Ni3OF5 (P1)
functional: r2SCAN+U
ΔHf: -2.0 eV per atom

Ti4NbRh5 (P4/mmm)
functional: r²SCAN
ΔHf: -0.7 eV per atom

Ir2TaGa (I4/mmm)
functional: r²SCAN
ΔHf: -0.7 eV per atom

Rb2YScSe4 (P2/m)
functional: r2SCAN+rVV10
distance between the nearest scandium and selenium atoms: 2.76 Å
distance between the nearest yttrium and selenium atoms: 2.86 Å
distance between the nearest rubidium and selenium atoms: 3.35 Å